## nitrogen vacancy near the Al2O3/GaN(0001) interface, 1.5 Å deep in GaN, interface 1, Ga-face (0001) GaN/Al2O3
HSE results
remark: one site in one model; the defect moves or rebonds away from this site; includes a wider rearrangement of the stack; this method missed its lab check
thermodynamic charge-state transition energy (+3/+1) from the valence band top of GaN: 1.49 eV

## an O vacancy near the interface of SiO2 on GaN(1-100), 5.4 Å into the amorphous SiO2 from interface 2, at a site bonded to 2 Si
HSE results
remark: one site in one model; this method missed its lab check
thermodynamic charge-state transition energy (+2/0) from the valence band top of GaN: 0.69 eV
E_C − E_t (+2/0, GaN): 2.53 eV
(+2/0) charge transition level above the VBM of amorphous SiO2: 1.78 eV
E_CBM(a-SiO2) − ε(+2/0): 5.69 eV